Calculated properties

Crystal & System & Theory & Remark & +2/+1 transition level above the VBM of bixbyite In$_2$O$_3$ [eV] \\
\hline
O vacancy–H complex near the amorphous Al$_2$O$_3$/bixbyite In$_2$O$_3$(001) interface & 5.2 Å into the amorphous Al2O3 from interface 1 & HSE06 & one site in one model; a metastable level; the passivant doesn't stay bonded at the defect; includes a wider rearrangement of the stack; this method missed its lab check & 1.22 \\